Within GFN1-xTB (tight binding), In4GaP4Bi (R3m) (-3% biaxial strain in the (0001) plane, other dimensions held) is found to have an energy relative to the unstrained cell of 22.51 meV/atom and a mean in-plane stress, positive in tension of -4.585 GPa. InF$_3$ (R$\bar{3}$c) (+0.75% biaxial strain parallel to (0001)) was studied in DFT (PBEsol), where its energy relative to the unstrained cell equals -0.265 meV/atom and its mean in-plane stress, positive in tension equals 0.117 GPa. Within DFT (LDA), ThSi2-type YSi$_2$ (I4$_1$/amd) (+3.6% biaxial strain parallel to (001)) (remark: doubtful) is found to have an energy relative to the unstrained cell of 10.74 meV/atom. Within PET-OMAD-S (machine-learned potential), ZrIr$_2$Au (P4/mmm) (uniaxial [001] strain of -2%) is found to have an energy relative to the unstrained cell of 5.349 meV/atom and a uniaxial stress, positive in tension of -5.486 GPa. KNbS3 (Amm2) (-2.4% uniaxial strain along [001]) was studied in optPBE-vdW (remark: doubtful: it relaxed to a cell whose proportions differ from the given one's by over 8%), where its energy relative to the unstrained cell equals 0.635 meV/atom and its uniaxial stress, positive in tension equals -0.235 GPa. Within SevenNet-0 (machine-learned potential), Pb$_5$SnSe$_6$ (P$\bar{3}$m1) (+2% biaxial strain parallel to (11$\bar{2}$0)) is found to have an energy relative to the unstrained cell of 4.826 meV/atom and a mean in-plane stress, positive in tension of 1.265 GPa. C$_6$H$_{18}$N$_8$O$_6$S$_2$ (P$\bar{1}$) (-1.2% biaxial strain parallel to (001)) was studied in SevenNet-0+D3(BJ) (machine-learned potential), where its energy relative to the unstrained cell equals 0.179 meV/atom and its mean in-plane stress, positive in tension equals -0.306 GPa. Within SevenNet-l3i5 (machine-learned potential), Cu$_2$InAlO$_4$ (P2/m) (+0.5% biaxial strain parallel to (100)) is found to have an energy relative to the unstrained cell of 0.394 meV/atom and a mean in-plane stress, positive in tension of 1.052 GPa. CdHg$_3$Zn$_4$Se$_8$ (P3m1) (ε$_{biax}$ = +1.6% in the (10$\bar{1}$0) plane, all other strains zero) was studied in DFT (PBEsol), where its energy relative to the unstrained cell equals 5.072 meV/atom and its mean in-plane stress, positive in tension equals 1.935 GPa. Within PET-OMat-S (machine-learned potential), La$_2$Ir$_4$GeSi$_3$ (P$\bar{4}$m2) (-2.4% biaxial strain parallel to (001)) is found to have an energy relative to the unstrained cell of 15.65 meV/atom and a mean in-plane stress, positive in tension of -5.813 GPa. BeCuGaSe3 (Cc) (-1% biaxial strain in the (001) plane) was studied in MACE-MPA-0 (machine-learned potential), where its energy relative to the unstrained cell equals 1.786 meV/atom and its mean in-plane stress, positive in tension equals -1.391 GPa. MgMnO2 (P21/m) (+2.25% shear strain between [100] and [010]) was studied in rigid-ion Morse (force field), where its energy relative to the unstrained cell equals 1.377 meV/atom and its shear stress equals 1.920 GPa.